* Ba1 Ir1 N1 in P63/mmc: r2SCAN+rVV10 calculated density 7.38 g/cc, E_coh per atom 5.53 eV/atom, DOS(EF) 0.108 per eV per atom
* Sr2La2Lu4O11 in P1: r2SCAN+rVV10 calculated density 7.51 g/cc, E_coh per atom 6.87 eV/atom
* Au1 F1 Sr1 Te1 in P4/nmm: r2SCAN calculated density 8.01 g/cc, formation energy with respect to competing phases 103 meV atom⁻¹, E_coh per atom 4.12 eV/atom
* Cu1 Ni1 Th1 in P6/mmm: r2SCAN calculated density 10.45 g/cc, formation energy with respect to competing phases 14 meV atom⁻¹, E_coh per atom 5.11 eV/atom, DOS(EF) 0.69 per eV per atom
* K2 Np1 O4 in I4/mmm: r2SCAN calculated density 5.17 g/cc, formation energy with respect to competing phases -76 meV atom⁻¹, E_coh per atom 5.21 eV/atom
* Al5 Ce1 Ru2 in Immm: PBE calculated density 5.60 g/cc, formation energy with respect to competing phases 135 meV atom⁻¹, E_coh per atom 4.89 eV/atom, DOS(EF) 0.87 per eV per atom
* Al1 B1 Li2 S4 in P21: PBE calculated density 2.12 g/cc, E_coh per atom 4.16 eV/atom
* I4 Pd1 Pt1 in P-1: optB86b-vdW calculated density 6.86 g/cc
* Al2S3 (aluminum sulfide) in R-3c: r2SCAN calculated density 2.89 g/cc, E_coh per atom 4.42 eV/atom; vs measured: density 2.36 g/cm³ (γ); Al2S3 (P61): cohesive energy 4.59 eV per atom (heats of formation)
* O4 Pr2 in C2/c: r2SCAN calculated density 6.35 g/cc
* Os1 Re3 Zr2 in P63/mmc: PBE calculated density 14.83 g/cc, E_coh per atom 7.78 eV/atom, DOS(EF) 0.89 per eV per atom
* KCdBr3 in R-3: r2SCAN+rVV10 calculated density 3.95 g/cc, formation energy with respect to competing phases 52 meV atom⁻¹, E_coh per atom 2.73 eV/atom